Computed values

Within DFT-HSE06, wurtzite AlN alloyed with Ca and Sn at 25% and 25% of the cation sites, respectively (stress-free, one quasi-random Al24Ca12Sn12N48 cell) (remark: the same calculation in r2SCAN+rVV10 missed its lab check) is found to have a k_t² of 9.4 %.
wurtzite AlN alloyed with Sr and Ge at 25% and 25% of the cation sites, respectively (stress-free, one quasi-random Al24Sr12Ge12N48 cell) was studied in DFT (LDA) (remark: the same calculation in r2SCAN+rVV10 missed its lab check), where its k_t² equals 2.9 %.